Simulation summary

| Formula | System | Theory | Remark | Isotropic ²⁷Al hyperfine coupling a [MHz] | Axial ²⁷Al hyperfine coupling b (A∥ = a + 2b) [MHz] |
|---|---|---|---|---|---|
| corundum (aluminum oxide) | Mn_Al, charge +1, spin 3/2, about C3 symmetry, nucleus: Al with 6 O at 1.84 to 1.99 Å, 2.82 Å from the atom with the most spin, mean of 3 alike | DD-PBE0 on HSE06 geometries | the isotropic part lacks core polarization | 4.14 | 1.05 |